Crystal	Symmetry	System	Functional	Work function [eV]
tetragonal MnSn₂(111) surface	I4/mcm	-	DFT (r2SCAN)	4.2
tetragonal Nb₄CrSi₃(111) surface	I4/mcm	NSP calculation	DFT-PBEsol	4.3
monoclinic Pr₃SnTe₂(101̄) surface	C2/c	-	r2SCAN+rVV10	3.4
Pt2ZnGa	Fm-3m	(331) surface	r2SCAN+rVV10	4.8
orthorhombic Zr₂Al₃(120) surface	Fdd2	-	DFT (r2SCAN)	4.3
cubic Hf₃InN(111) surface	Pm3̄m	-	DFT (r2SCAN)	4.5
ScPt2In2	Pmmn	(012) surface	r2SCAN+rVV10	4.0
rhombohedral Hf₂AuAl₃(112̄0) surface	R3̄m	-	r2SCAN+rVV10	4.5
tetragonal Sc₄TiN₅(001) surface	I4/m	-	DFT-PBEsol	2.8
tetragonal Mg₂ZrSn(111) surface	P4/mmm	-	DFT (r2SCAN)	4.1
tetragonal Ga₄Te(231) surface	I4/m	-	DFT-PBEsol	4.4
orthorhombic Mg₅Ga₆(041) surface	Cmmm	-	DFT (r2SCAN)	3.8
Co2FeGa	Fm-3m	(210) surface	DFT (r2SCAN)	4.3
MnRhZn6	P4/mmm	(111) surface	DFT (r2SCAN)	4.3
Cu3Au-type TiIr₃(221) surface	-	-	DFT (r2SCAN)	4.7
FeIr2	Immm	(013) surface	DFT (r2SCAN)	5.3